First-principles data

rev-vdW-DF2 predicts that Mo(CH3NCH2)(N(CH3)2)3 adsorbed on Mo(110) precovered with 24.0 B per nm² (1.75 nm² cell) (remark: the search may have missed a lower arrangement of the layer) has a shortest bond from adsorbate Mo to surface B of 2.32 Å, a shortest bond from adsorbate C to surface B of 1.59 Å, a shortest bond from adsorbate N to surface B of 1.51 Å, a longest Mo-N bond length within the adsorbate of 2.37 Å and a longest C-N bond length within the adsorbate of 1.48 Å.